{"compound": "monoclinic BiO3Sr", "method": "phonons at Γ and the response to a field (r2SCAN)", "static dielectric constant εs (AMSET input)": 30.6, "effective polar optical phonon energy [meV]": 46}
{"compound": "MgZn2Se3", "space_group": "Imm2", "method": "phonons at Γ and the response to a field (r2SCAN+rVV10)", "static dielectric constant εs (AMSET input)": 8.3, "effective polar optical phonon energy [meV]": 34}
{"compound": "FHMgO", "space_group": "Pnma", "method": "phonons at Γ and the response to a field (r2SCAN+rVV10)", "static dielectric constant εs (AMSET input)": 5.9, "effective polar optical phonon energy [meV]": 76}
{"compound": "B", "space_group": "Pnnm", "method": "phonons at Γ and the response to a field (r2SCAN)", "static dielectric constant εs (AMSET input)": 13.5, "effective polar optical phonon energy [meV]": 55}
{"compound": "lead zirconium oxide PbZrO4", "space_group": "P2/c", "system": "temperature: 900, bands: hse06, carriers: electrons, doping: 19", "method": "phonons at Γ and the response to a field (r2SCAN)", "static dielectric constant εs (AMSET input)": 22.1, "effective polar optical phonon energy [meV]": 68}
{"compound": "ordered CuIn0.5Ga0.5Te2", "space_group": "I-4", "system": "temperature: 600, bands: hse06, carriers: holes, doping: 19", "method": "phonons at Γ and the response to a field (r2SCAN)", "static dielectric constant εs (AMSET input)": 13.9, "effective polar optical phonon energy [meV]": 21}
{"compound": "Mg3S2Se", "space_group": "P-3m1", "system": "temperature: 600, bands: hse06, carriers: holes, doping: 19", "method": "phonons at Γ and the response to a field (r2SCAN)", "static dielectric constant εs (AMSET input)": 15.5, "effective polar optical phonon energy [meV]": 46}
{"compound": "Ag2MgSiTe4", "space_group": "I-4", "method": "phonons at Γ and the response to a field (r2SCAN+rVV10)", "static dielectric constant εs (AMSET input)": 9.7, "effective polar optical phonon energy [meV]": 24}